Calculated properties

Q: What does HISS + one-dimensional multiphonon theory with HSE06 coupling give for a complex of S incorporated on the As sublattice and H at an interstitial site in zinc-blende gallium(III) arsenide (net spin 0 μB at charge +2 and 1 μB at charge +1, in a metastable form at charge +2) (remark: one charge is never the lowest (negative U); the pair isn't bound at some charges; depends on where the coupling is taken; such values missed their lab check badly, and real capture can be far faster)?
A: The σ_p (direct multiphonon, 300 K, q = +1) is 1.3e-16 cm².

Task: estimate the HSE06 + one-dimensional multiphonon theory result for a complex of a substitutional Al impurity and O at an interstitial site in silicon-I (net spin 1 μB at charge 0 and 0 μB at charge -1) (remark: one charge is never the lowest (negative U); from an extrapolated curve; near or past the s-wave limit, so it only shows fast capture; such values missed their lab check badly, and real capture can be far faster).
Answer: σ_p (direct multiphonon, 300 K, q = -1) 7.8e-13 cm², σ_p (direct multiphonon, 150 K, q = -1) 1.9e-12 cm², σ_p (direct multiphonon, 450 K, q = -1) 4.4e-13 cm², nonradiative hole capture coefficient at 300 K, direct multiphonon emission, for a centre initially in charge state -1 1.2e-05 cm³/s and thermal activation energy of σ_p near 300 K, hole capture by the defect in charge state -1 -0.04 eV

Task: estimate the HSE06 + one-dimensional multiphonon theory result for Sb incorporated on the La sublattice in hexagonal lanthanum(III) oxide (net spin 0 μB at charge +2 and 1 μB at charge +1, in a metastable form at charge +1) (remark: one charge is never the lowest (negative U); one vibration describes it poorly; the host also self-traps holes; depends on where the coupling is taken; such values missed their lab check badly, and real capture can be far faster).
Answer: σ_p (direct multiphonon, 300 K, q = +1) 1.2e-19 cm², σ_p (direct multiphonon, 150 K, q = +1) 9.9e-21 cm², σ_p (direct multiphonon, 450 K, q = +1) 6.2e-19 cm², nonradiative hole capture coefficient at 300 K, direct multiphonon emission, for a centre initially in charge state +1 9.2e-13 cm³/s and thermal activation energy of σ_p near 300 K, hole capture by the defect in charge state +1 0.10 eV

Q: What does DD-r2SCAN + one-dimensional multiphonon theory with HSE06 coupling give for an oxygen–zirconium divacancy in ordered Hf0.5Zr0.5O2 [Pc, No. 7] (on the O site with 2 Hf + 1 Zr neighbours at a mean 2.11 Å, net spin 1 μB at charge +1 and 0 μB at charge 0, in a metastable form at charge 0) (remark: the host also self-traps holes; from an extrapolated curve; near or past the s-wave limit, so it only shows fast capture; such values missed their lab check badly, and real capture can be far faster)?
A: The σ_p (direct multiphonon, 300 K, q = 0) is 1.7e-14 cm².

Q: What does r2SCAN + one-dimensional multiphonon theory with HSE06 coupling give for a complex of Al incorporated on the Ga sublattice and Fe incorporated on the Ga sublattice in wurtzite gallium(III) nitride (net spin 5 μB at charge 0 and 4 μB at charge -1) (remark: one charge would lose its carrier to a band; such values missed their lab check badly, and real capture can be far faster)?
A: The electron capture cross-section σ_n at 300 K via direct multiphonon emission, defect charge q = 0 before capture is 3.5e-20 cm².

Q: What does r2SCAN + one-dimensional multiphonon theory with HSE06 coupling give for Ag incorporated on the Ge sublattice in tetragonal germanium oxide (net spin 1 μB at charge 0 and 2 μB at charge -1) (remark: from an extrapolated curve; other routes probably dominate; depends on where the coupling is taken; such values missed their lab check badly, and real capture can be far faster)?
A: The σ_p (direct multiphonon, 300 K, q = -1) is 2.8e-18 cm².

Task: estimate the HISS + one-dimensional multiphonon theory with HSE06 coupling result for a complex of Hf incorporated on the Ga sublattice and a Ga vacancy defect in monoclinic gallia (on the Ga site with 4 O neighbours at a mean 1.84 Å and the Ga site with 4 O neighbours at a mean 1.84 Å, net spin 2 μB at charge +2 and 1 μB at charge +1) (remark: one charge is never the lowest (negative U); the pair isn't bound at some charges; the carrier changes its orbital on the way; one vibration describes it poorly; other routes probably dominate; such values missed their lab check badly, and real capture can be far faster).
Answer: electron capture cross-section σ_n at 300 K via direct multiphonon emission, defect charge q = +2 before capture 9.7e-18 cm²

Task: estimate the r2SCAN + one-dimensional multiphonon theory with HSE06 coupling result for Be incorporated on the Si sublattice in zinc-blende silicon carbide (net spin 1 μB at charge -1 and 0 μB at charge -2) (remark: from an extrapolated curve; other routes probably dominate; near or past the s-wave limit, so it only shows fast capture; such values missed their lab check badly, and real capture can be far faster).
Answer: σ_p (direct multiphonon, 300 K, q = -2) 1.2e-13 cm²

Q: What does r2SCAN + one-dimensional multiphonon theory with HSE06 coupling give for C on O's site next to a vacancy of O in monoclinic HfO2 [P21/c] (on the O site with 4 Hf neighbours at a mean 2.20 Å and the O site with 4 Hf neighbours at a mean 2.20 Å, net spin 1 μB at charge -1 and 0 μB at charge -2, in a metastable form at charge -1) (remark: such values missed their lab check badly, and real capture can be far faster)?
A: The electron capture cross-section σ_n at 300 K via direct multiphonon emission, defect charge q = -1 before capture is 1.1e-16 cm².

Q: What does HSE06 + one-dimensional multiphonon theory give for vanadium incorporated on the Zn sublattice in zinc-blende ZnS (net spin 2 μB at charge +1 and 3 μB at charge 0) (remark: from an extrapolated curve; other routes probably dominate; such values missed their lab check badly, and real capture can be far faster)?
A: The electron capture cross-section σ_n at 300 K via direct multiphonon emission, defect charge q = +1 before capture is 6e-22 cm², the electron capture cross-section σ_n at 150 K via direct multiphonon emission, defect charge q = +1 before capture is 1.9e-24 cm², the electron capture cross-section σ_n at 450 K via direct multiphonon emission, defect charge q = +1 before capture is 3.1e-20 cm², the direct multiphonon electron capture coefficient at 300 K for the defect in charge state +1 is 1.6e-14 cm³/s and the activation energy of the electron capture cross-section near 300 K, charge state +1 is 0.25 eV.

Q: What does r2SCAN + one-dimensional multiphonon theory with HSE06 coupling give for P incorporated on the O sublattice in zincite (zinc(II) oxide) (net spin 1 μB at charge 0 and 0 μB at charge -1) (remark: from an extrapolated curve; other routes probably dominate; such values missed their lab check badly, and real capture can be far faster)?
A: The σ_p (direct multiphonon, 300 K, q = -1) is 2.7e-15 cm².

Q: What does HISS + one-dimensional multiphonon theory with HSE06 coupling give for interstitial O in wurtzite AlN [P63mc] (net spin 1 μB at charge -1 and 0 μB at charge -2, in a metastable form at charge -1) (remark: one charge is never the lowest (negative U); such values missed their lab check badly, and real capture can be far faster)?
A: The electron capture cross-section σ_n at 300 K via direct multiphonon emission, defect charge q = -1 before capture is 1.3e-22 cm².

Task: estimate the HSE06 + one-dimensional multiphonon theory result for a complex of Al incorporated on the Ga sublattice and an O self-interstitial in IGZO [P2/m, No. 10] (with its cations ordered, net spin 1 μB at charge -1 and 0 μB at charge -2, in a metastable form at charge -2) (remark: one charge is never the lowest (negative U); the pair isn't bound at some charges; one vibration describes it poorly; such values missed their lab check badly, and real capture can be far faster).
Answer: electron capture cross-section σ_n at 300 K via direct multiphonon emission, defect charge q = -1 before capture 1.9e-20 cm², electron capture cross-section σ_n at 150 K via direct multiphonon emission, defect charge q = -1 before capture 4.4e-24 cm², electron capture cross-section σ_n at 450 K via direct multiphonon emission, defect charge q = -1 before capture 4.7e-19 cm², direct multiphonon electron capture coefficient at 300 K for the defect in charge state -1 4.5e-13 cm³/s and activation energy of the electron capture cross-section near 300 K, charge state -1 0.24 eV

Task: estimate the HISS + one-dimensional multiphonon theory with HSE06 coupling result for Rh incorporated on the Sn sublattice in cassiterite (stannic oxide) (net spin 2 μB at charge +1 and 1 μB at charge 0) (remark: other routes probably dominate; depends on where the coupling is taken; such values missed their lab check badly, and real capture can be far faster).
Answer: σ_p (direct multiphonon, 300 K, q = 0) 1.3e-20 cm²

Task: estimate the HISS + one-dimensional multiphonon theory with HSE06 coupling result for Ti on Al's site in zinc-blende AlAs [F-43m] (net spin 1 μB at charge 0 and 2 μB at charge -1) (remark: other routes probably dominate; such values missed their lab check badly, and real capture can be far faster).
Answer: electron capture cross-section σ_n at 300 K via direct multiphonon emission, defect charge q = 0 before capture 1.5e-24 cm²

Task: estimate the r2SCAN + one-dimensional multiphonon theory with HSE06 coupling result for Ni at an interstitial site in corundum (aluminium oxide) (net spin 1 μB at charge +1 and 0 μB at charge 0) (remark: one vibration describes it poorly; near or past the s-wave limit, so it only shows fast capture; such values missed their lab check badly, and real capture can be far faster).
Answer: electron capture cross-section σ_n at 300 K via direct multiphonon emission, defect charge q = +1 before capture 5.1e-12 cm²

Task: estimate the HSE06 + one-dimensional multiphonon theory result for the P–vacancy pair (E center) in diamond-cubic germanium (net spin 0 μB at charge -1 and 1 μB at charge -2) (remark: the spin is unsure; depends on the cell's size; other routes probably dominate; such values missed their lab check badly, and real capture can be far faster).
Answer: electron capture cross-section σ_n at 300 K via direct multiphonon emission, defect charge q = -1 before capture 2.8e-18 cm², electron capture cross-section σ_n at 150 K via direct multiphonon emission, defect charge q = -1 before capture 1.9e-20 cm², electron capture cross-section σ_n at 450 K via direct multiphonon emission, defect charge q = -1 before capture 2e-17 cm², direct multiphonon electron capture coefficient at 300 K for the defect in charge state -1 7e-11 cm³/s and activation energy of the electron capture cross-section near 300 K, charge state -1 0.15 eV

Task: estimate the HSE06 + one-dimensional multiphonon theory result for N at an interstitial site in monoclinic zirconium oxide (net spin 0 μB at charge +3 and 1 μB at charge +2) (remark: the host also self-traps holes; the repulsion is overstated; such values missed their lab check badly, and real capture can be far faster).
Answer: σ_p (direct multiphonon, 300 K, q = +2) 9.4e-20 cm², σ_p (direct multiphonon, 150 K, q = +2) 4.4e-21 cm², σ_p (direct multiphonon, 450 K, q = +2) 3.6e-19 cm², nonradiative hole capture coefficient at 300 K, direct multiphonon emission, for a centre initially in charge state +2 6e-13 cm³/s and thermal activation energy of σ_p near 300 K, hole capture by the defect in charge state +2 0.10 eV

Task: estimate the HISS + one-dimensional multiphonon theory with HSE06 coupling result for Au on Zn's site in zinc-blende ZnSe [F-43m] (net spin 2 μB at charge +1 and 1 μB at charge 0) (remark: from an extrapolated curve; near or past the s-wave limit, so it only shows fast capture; such values missed their lab check badly, and real capture can be far faster).
Answer: σ_p (direct multiphonon, 300 K, q = 0) 4.4e-14 cm²

Task: estimate the HISS + one-dimensional multiphonon theory with HSE06 coupling result for Ta incorporated on the Ti sublattice in rutile (titania) (net spin 0 μB at charge +1 and 1 μB at charge 0) (remark: the carrier changes its orbital on the way; depends on the cell's size; from an extrapolated curve; other routes probably dominate; such values missed their lab check badly, and real capture can be far faster).
Answer: electron capture cross-section σ_n at 300 K via direct multiphonon emission, defect charge q = +1 before capture 1.8e-15 cm²

Q: What does DD-r2SCAN + one-dimensional multiphonon theory with HSE06 coupling give for B on Si's site next to interstitial Cu in α-quartz SiO2 [P3221] (net spin 1 μB at charge -1 and 0 μB at charge -2, in a metastable form at charge -2) (remark: one charge is never the lowest (negative U); the repulsion is overstated; such values missed their lab check badly, and real capture can be far faster)?
A: The electron capture cross-section σ_n at 300 K via direct multiphonon emission, defect charge q = -1 before capture is 2.3e-18 cm².

Q: What does r2SCAN + one-dimensional multiphonon theory with HSE06 coupling give for Os incorporated on the In sublattice in cubic indium(III) phosphide [F-43m, No. 216] (net spin 0 μB at charge +1 and 1 μB at charge 0) (remark: from an extrapolated curve; other routes probably dominate; such values missed their lab check badly, and real capture can be far faster)?
A: The electron capture cross-section σ_n at 300 K via direct multiphonon emission, defect charge q = +1 before capture is 4.5e-16 cm².

Task: estimate the HISS + one-dimensional multiphonon theory with HSE06 coupling result for a Ga vacancy defect in zinc-blende gallium(III) phosphide [F-43m, No. 216] (net spin 1 μB at charge -2 and 0 μB at charge -3) (remark: from an extrapolated curve; other routes probably dominate; such values missed their lab check badly, and real capture can be far faster).
Answer: electron capture cross-section σ_n at 300 K via direct multiphonon emission, defect charge q = -2 before capture 4.8e-24 cm²

Q: What does r2SCAN + one-dimensional multiphonon theory with HSE06 coupling give for Cu incorporated on the Al sublattice in rhombohedral perovskite lanthanum aluminum oxide (net spin 1 μB at charge -1 and 0 μB at charge -2) (remark: such values missed their lab check badly, and real capture can be far faster)?
A: The electron capture cross-section σ_n at 300 K via direct multiphonon emission, defect charge q = -1 before capture is 5.4e-17 cm².